Within rev-vdW-DF2, Ge2SbGaTe5 (P3m1) (-1.6% (0001) biaxial strain) is found to have a strain normal to the (0001) plane of 1.739 %.
Within DFT-PBEsol, ZrMoCN (P-3m1) (-3% biaxial strain in the (0001) plane) is found to have a strain normal to the (0001) plane of 2.322 %.
ordered W0.75Mo0.25Se2 (P-6m2) (-1% (0001) biaxial strain) was studied in PBE+D3(BJ), where its strain normal to the (0001) plane equals 0.407 %.
Within DFT-PBEsol, NiIn2SnO6 (P-6m2) (+1.2% (0001) biaxial strain) is found to have a strain normal to the (0001) plane of -1.108 %.
Within DFT (LDA), Cs2In2Br3F3 (R3m) (+3.6% biaxial strain in the (0001) plane) is found to have a strain normal to the (0001) plane of -2.613 %.
Within DFT-PBE, ordered Si0.5Sn0.5 (P3m1) (+3% (0001) biaxial strain) is found to have a strain normal to the (0001) plane of -1.529 %.
Within PBE+D3(BJ), NbWS2Se2 (P3m1) (+1% biaxial strain in the (0001) plane) is found to have a strain normal to the (0001) plane of -0.257 %.
tetratantalum hafnium pentacarbide (R-3m) (-1% (0001) biaxial strain) was studied in DFT-PBEsol, where its strain normal to the (0001) plane equals 0.733 %.
Within DFT-PBE, ordered Al0.5Ga1.5O3 (R3) (-1.5% (0001) biaxial strain) is found to have a strain normal to the (0001) plane of 0.991 %.
Within rev-vdW-DF2, Pb4SnSe4Te (R3m) (-1.5% biaxial strain in the (0001) plane) is found to have a strain normal to the (0001) plane of 1.589 %.
Within DFT-PBE, ZrSn3S8 (R-3m) (+1.5% (0001) biaxial strain) is found to have a strain normal to the (0001) plane of -0.685 %.
selenium (P3121) (+1% (0001) biaxial strain) was studied in PBE+D3(BJ), where its strain normal to the (0001) plane equals -0.512 %.
Within PBE+D3(BJ), titanium disulfide (P-3m1) (+1% (0001) biaxial strain) is found to have a strain normal to the (0001) plane of -0.384 %.
Lu3Mn3Ga2Si (P-6) (-3% biaxial strain in the (0001) plane) was studied in DFT-PBEsol, where its strain normal to the (0001) plane equals 3.372 %.
MoSiC2 (P3m1) (+1.6% (0001) biaxial strain) was studied in DFT-PBE, where its strain normal to the (0001) plane equals -0.854 %.
lithium nitride (P6/mmm) (+0.5% (0001) biaxial strain) was studied in DFT-PBEsol, where its strain normal to the (0001) plane equals -0.048 %.
Within PBE+D3(BJ), ordered Ga0.625Al0.375Se (P3m1) (+3% (0001) biaxial strain) is found to have a strain normal to the (0001) plane of -1.778 %.
Within DFT-PBE, TiNbC (P3m1) (-0.5% biaxial strain in the (0001) plane) is found to have a strain normal to the (0001) plane of 0.251 %.
4H(b)-tantalum diselenide (-3.6% (0001) biaxial strain) was studied in PBE+D3(BJ), where its strain normal to the (0001) plane equals 1.467 %.
Within DFT-PBE, ordered PdSe0.5Te0.5 (P-6m2) (+1% (0001) biaxial strain) is found to have a strain normal to the (0001) plane of -1.018 %.
Within DFT-PBEsol, Ba3FeN3 (P63/m) (-4.5% biaxial strain in the (0001) plane) is found to have a strain normal to the (0001) plane of 3.174 %.
Within PBE+D3(BJ), TiSnS4 (P3m1) (-1% (0001) biaxial strain) is found to have a strain normal to the (0001) plane of 0.565 %.
HfMoN2 (P3m1) (-0.8% (0001) biaxial strain) was studied in DFT-PBEsol, where its strain normal to the (0001) plane equals 0.431 %.
Within DFT (r2SCAN), ordered AlP0.5As0.5 (P3m1) (+0.75% (0001) biaxial strain) is found to have a strain normal to the (0001) plane of -0.366 %.
Within DFT (r2SCAN), ZnGeTi2O6 (R3) (-1% biaxial strain in the (0001) plane) is found to have a strain normal to the (0001) plane of 1.976 %.
ordered W0.25Mo0.75N (P3m1) (+0.8% (0001) biaxial strain) was studied in DFT (LDA), where its strain normal to the (0001) plane equals -0.478 %.
GeBiSb3Te7 (P3m1) (+1.5% (0001) biaxial strain) was studied in r2SCAN+rVV10, where its strain normal to the (0001) plane equals -1.665 %.
Ba2LaIrO6 (R-3) (+1.2% (0001) biaxial strain) was studied in DFT-PBE, where its strain normal to the (0001) plane equals -1.354 %.
Hf2Zr5N7 (R-3m) (-0.75% (0001) biaxial strain) was studied in DFT-PBE, where its strain normal to the (0001) plane equals 0.640 %.
ordered GaAl0.5In0.5O3 (R3) (-3% (0001) biaxial strain) was studied in DFT-PBE, where its strain normal to the (0001) plane equals 2.228 %.
Within DFT (r2SCAN), ordered Cd0.5Hg0.25Zn0.25S (P3m1) (-0.8% (0001) biaxial strain) is found to have a strain normal to the (0001) plane of 0.675 %.
HfNb4C2N3 (R3m) (+1.6% (0001) biaxial strain) was studied in DFT-PBEsol, where its strain normal to the (0001) plane equals -1.422 %.